1. W4Mo3 [R-3m]: DFT-HSE06 volume 15.7 Å³ per atom